r2SCAN meta-GGA gives cubic intermetallic ScCoNi4 [F-43m] a net moment of 0.55 μB/atom.
r2SCAN+DMFT at 600 K with a fixed double counting, paramagnetic gives WC-type ruthenium monoboride a paramagnet's gap by DMFT of 0.0 eV, a mass enhancement by DMFT of 1.11, an electronic heat capacity coefficient γ by DMFT, per formula unit of 1.3 mJ/(mol K²), a largest instantaneous local moment along one axis by DMFT of 1.49 μB and a paramagnet's largest lasting local moment along one axis by DMFT of 0.00 μB.
r2SCAN+rVV10 gives tetragonal cesium thallium gallium oxide (Cs2TlGaO4) [I-4] an energy of formation of -1.58 eV/atom.
r2SCAN meta-GGA predicts that the (10-11) facet of rhombohedral strontium ruthenium oxide (Sr4RuO6) [R-3c] has a surface energy of 1.14 J/m2.
OFR2 gives rhombohedral intermetallic HfMn3Co3Ni [R-3m] an energy of formation of -0.20 eV/atom.
r2SCAN+U+rVV10 gives MnGeTeO6 [P312] a density of 5.78 g/cm³ and an energy above competing phases of 1 meV/atom.
r2SCAN meta-GGA predicts that rhombohedral vanadium silicide (V4Si) [R32] has an energy of formation of -0.42 eV/atom.
r2SCAN meta-GGA predicts that monoclinic Cu2SiO3 [P21] has a net moment of 0.00 μB/atom.
r2SCAN+U predicts that rhombohedral magnesium manganese vanadium oxide (Mg7MnV6O14) [R-3] has a shear modulus of 117 GPa and a Young's modulus of 287 GPa.
HSE06 hybrid DFT gives rhombohedral aluminum tungsten oxide (Al12W5O33) [R-3c] a calculated band gap of 3.85 eV.
r2SCAN meta-GGA gives hexagonal vanadium tungsten nitride (VWN3) [P63mc] an energy of formation of -0.39 eV/atom.
Experimentally, LiAlO2 (R-3m) has a density of 3.401 g/cm³ (α). r2SCAN meta-GGA gives alpha-lithium aluminate [R-3m] a density of 3.42 g/cm³, an energy above competing phases of -82 meV/atom and a cohesive energy of 5.68 eV/atom.
r2SCAN+rVV10 gives Bi2Ni2S5 [P21/m] a density of 6.33 g/cm³, an energy above competing phases of 82 meV/atom, a cohesive energy of 3.76 eV/atom and a states at Fermi level of 0.06 per eV per atom.
G₀W₀@r2SCAN, before the exciton predicts that orthorhombic ScCsGeS4 [I222] has a calculated band gap by G0W0, before the exciton of 4.77 eV.
r2SCAN, quasi-harmonic to first order predicts that orthorhombic hafnium titanium arsenide (HfTi4As3) [Pnma] has a thermal expansion along c at 300 K by r2SCAN of 6.7 10⁻⁶/K.
r2SCAN meta-GGA gives the (100) surface of Na2Mg3F8 [C2/m] an ionization energy of 7.20 eV.